DFT results

Crystal	Symmetry	Theory	Result
AgUF6	R-3	DFT-HSE06	size of the largest magnetic moment inside any uranium atomic sphere 0.87 μ_B
Ba2CuHgO4	P4/mmm	r2SCAN+U	electric field gradient V_zz at Ba 5.14 ×10²¹ V/m²; asymmetry parameter η of the Ba EFG tensor 0.00; magnitude of the Ba quadrupole coupling constant 29.3 MHz; position of the highest-frequency peak in the barium NQR spectrum 14.7 MHz; electric field gradient V_zz at Cu -5.64 ×10²¹ V/m²; asymmetry parameter η of the Cu EFG tensor 0.00
C9H11NO3S	P2_1/m	r2SCAN+rVV10	shortest H–N bond length 1.01 Å; shortest C–H bond length 1.08 Å; shortest C–O bond length 1.22 Å; nearest-neighbour spacing d(C–C) 1.36 Å; shortest C–S bond length 1.66 Å
C7H9NO4S	P-1	r2SCAN+rVV10	energy separation ΔE to the next valence band 0.30 eV
FeRb3F6	Fm-3m	r2SCAN+U	mean atoms-in-molecules (AIM) charge on Rb 0.91 e; mean atoms-in-molecules (AIM) charge on Fe 2.13 e; mean atoms-in-molecules (AIM) charge on F -0.81 e
AuRh2Y4	R-3m	DFT-r2SCAN	ρλ along the worst axis 17.7 ×10⁻¹⁶ Ω m²
ZrHf2ScAs4	P2/m	DFT-r2SCAN	R at λ = 450 nm 38 %; R at λ = 550 nm 36 %; R at λ = 633 nm 35 %; R at λ = 650 nm 35 %
GaWRu2	Fm-3m	DFT-r2SCAN	imaginary part of the interband dielectric function at 0.5 eV 31; imaginary part of the interband dielectric function at 0.75 eV 31; imaginary part of the interband dielectric function at 1 eV 17; imaginary part of the interband dielectric function at 1.25 eV 11; imaginary part of the interband dielectric function at 1.5 eV 7.9; imaginary part of the interband dielectric function at 2 eV 20